r²SCAN+U predicts that K1 Na1 Ni1 O3 (C2/c) (spin polarization neglected) has a volumetric mass density of 3.67 g/cm^3.